Computed values

CuAu2F8 (P-1) was studied in r²SCAN+U+rVV10, where its number of electrons in occupied 3d states per Cu atom equals 9.1, its mean energy of the filled copper 3d states measured from the valence band edge equals -3.35 eV, its number of electrons in occupied 5d states per Au atom equals 8.6, its mean energy of the filled gold 5d states measured from the valence band edge equals -2.81 eV, its number of electrons in occupied 2p states per F atom equals 5.6 and its mean energy of the filled fluorine 2p states measured from the valence band edge equals -3.32 eV.